DFT results

At the HSE06 level, Ga4SiTe4 in I-4 shows a calculated band gap of 1.8 eV.